Ca3MgTe8 (R-3)
functional: PBE0@PBE
calculated VBM–CBM gap: 3.1 eV

HfSiO4 (Cmmm), (010) surface, 13.0 Å film
functional: r2SCANh
calculated VBM–CBM gap: 3.0 eV
experimental value: bulk HfSiO4 (amorphous): band gap = 6.0 eV